Na2CeO3 in C2/c, No. 15 by r²SCAN -> volume per atom 14.2 Å3/atom
Sr3Nb2O7 in I4/mmm by r²SCAN -> volume per atom 14.0 Å3/atom
Ba5Ga6O14 in Cmc21 by HSE -> volume per atom 16.3 Å3/atom
DyTl3 in Pm-3m, No. 221 by r²SCAN -> volume per atom 26.3 Å3/atom
ZnSnAsP in I212121, No. 24 by HSE -> volume per atom 24.1 Å3/atom
CaMn(C3H2O4)2·4H2O in C2/c, No. 15 by r²SCAN+U+rVV10 -> volume per atom 9.1 Å3/atom
Pd15TcSe32 in P1, No. 1, non-spin-polarized by r²SCAN -> volume per atom 20.9 Å3/atom
Y5HfN4 in C2/m, No. 12 by r²SCAN -> volume per atom 17.3 Å3/atom
Nb4FeP in I422, No. 97 by r²SCAN -> volume per atom 15.8 Å3/atom
HgGaSbTe in R3m, No. 160 by r²SCAN -> volume per atom 31.9 Å3/atom
Li4Cr2Ti3V3O16 in P1 by r²SCAN+U -> volume per atom 10.3 Å3/atom
Hf8BC7 in Fm-3m by r²SCAN -> volume per atom 12.7 Å3/atom